First-principles data

| compound | symmetry | functional | magnetic moment per atom [μB per atom] |
|---|---|---|---|
| KMgMnCl$_5$ | C2/c | r2SCAN+U+rVV10 | 0.00 |
| EuYbHg$_2$Bi$_4$ | I4mm | r2SCAN+rVV10 | 0.00 |
| SrCo(PO4)2 | C2/m | r2SCAN+U | 0.00 |
| CsKCoBr$_4$ | P2$_1$/m | r2SCAN+U+rVV10 | 0.00 |
| perovskite GdCoO$_3$ | - | r2SCAN+U | 0.70 |
| EuGdAgTe$_3$ | P2$_1$/m | r2SCAN+rVV10 | 2.33 |
| PbFeO$_4$ | P2/c | r2SCAN+U | 0.00 |
| TiCu | P4mm | r²SCAN | 0.00 |
| NaHg2MnCl8 | P-1 | r2SCAN+U+rVV10 | 0.33 |
| Sr$_8$SnBi$_5$ | I-4 | r2SCAN+rVV10 | 0.00 |
| CrV$_3$S$_6$ | P-1 | r²SCAN | 0.00 |
| NaBeVSe3 | Cmcm | r²SCAN | 0.33 |
| BiPdTeO$_6$ | P-31c | r²SCAN | 0.00 |
| VCo$_3$ | Pm-3m | r²SCAN | 0.46 |
| CrMnRh4Al2 | P4/mmm | r²SCAN | 0.00 |
| YIn | P4/mmm | r²SCAN | 0.00 |